Calculated properties

Formula & Symmetry & Case & Theory & Remark & Result & measured \\
\hline
NbRuCo2 & P4/mmm & - & PET-OMat-S (machine-learned potential) & - & elastic constant C44 150.8 GPa; Poisson's ratio (Hill average) 0.282; longitudinal speed of sound in a polycrystal 6.162 km/s; transverse speed of sound in a polycrystal 3.396 km/s; elastic Debye temperature 478.6 K & - \\
CsCl-type RhMn & - & (001) in-plane biaxial strain of +1% & revPBE & - & density of states within about 0.2 eV of the Fermi level 0.848 states/eV per atom; spin polarisation near the Fermi level 79.49 %; largest spin moment on one atom 3.472 μB; energy relative to the unstrained cell 1.967 meV/atom; mean in-plane stress, positive in tension 2.241 GPa & unstrained RhMn (tetragonal CuAu (L1_0) type, P4/mmm): ordered moment = 2.3 μB (for Mn, 77 K, neutron diffraction) \\
SbGaSeTe$_{2}$ & R3m & - & r2SCAN+rVV10 & doubtful: it includes the strain energy of another functional's geometry & energy of formation -0.23 eV per atom & - \\
Sn$_{3}$TiSe$_{8}$ & P-3m1 & -1% [1-100] uniaxial strain & MACE-MPA-0+D3(BJ) (machine-learned potential) & - & volume 24.6 Å³ per atom & - \\